DFT results

- AlHMe2 adsorbed on bare Ge(100), with buckled dimers (p(2×2)), coverage 0.78 per nm², intact: r²SCAN+rVV10 (remark: at best metastable, as a reacted form is lower in r2SCAN+rVV10) deformation energy of the surface 0.27 eV, deformation energy of the adsorbate 1.54 eV, interaction energy of the deformed adsorbate and surface -2.85 eV, nonlocal dispersion term of the adsorption energy -0.37 eV
- AlMe3 adsorbed on fluorinated bixbyite Y2O3(111), with 9.3 F per nm², coverage 0.52 per nm², intact: r²SCAN+rVV10 (remark: one of several forms of this termination) deformation energy of the surface 0.31 eV, deformation energy of the adsorbate 0.58 eV, interaction energy of the deformed adsorbate and surface -3.09 eV, nonlocal dispersion term of the adsorption energy -0.37 eV
- MoCl5 adsorbate on a free graphene layer, coverage 0.77 per nm², intact: r²SCAN+rVV10 deformation energy of the surface 0.00 eV, deformation energy of the adsorbate 0.08 eV, interaction energy of the deformed adsorbate and surface -0.80 eV, nonlocal dispersion term of the adsorption energy -0.36 eV, zero-point energy change on adsorption 0.01 eV, highest harmonic wavenumber of the adsorbate 453 cm-1
- O2 on amorphous SiO2 carrying OSiMe3 and OH at 2.1 and 2.1 per nm², respectively, coverage 0.69 per nm², intact: r²SCAN+rVV10 (remark: one small patch, and a learned potential made the glass; the surface is metastable, as it has a lower form; at best metastable, as a reacted form is lower in r2SCAN+rVV10) deformation energy of the surface 0.00 eV, deformation energy of the adsorbate 0.00 eV, interaction energy of the deformed adsorbate and surface -0.19 eV, nonlocal dispersion term of the adsorption energy -0.12 eV, zero-point energy change on adsorption 0.01 eV, highest harmonic wavenumber of the adsorbate 1619 cm-1